First-principles data

* Al4CuPtTi2 (P4/mmm): RPA@r2SCAN mixing energy relative to TiCuAl2 and TiPtAl2 in the P4/mmm structure -37.01 meV/atom